First-principles data

tetragonal CaSi<sub>2</sub>, Cd<sub>Ca</sub>, on 1 of 18 sublattice sites by r2SCAN meta-GGA -> substitution energy 3.2 eV
Ti-Ir-Rh-In compound TiIrRhIn (I-4m2), Sc<sub>Ti</sub>, on 1 of 8 sublattice sites by PET-OMat-S (machine-learned potential) -> substitution energy -0.4 eV